Computed values

* rubidium tin oxide (Rb₄SnO₄) (space group P4̄2₁c, No. 114): PBE mass per unit volume 4.07 g/cm³, formation energy ΔEcp relative to the most competing phases 37 meV per atom, energy of cohesion 3.50 eV atom⁻¹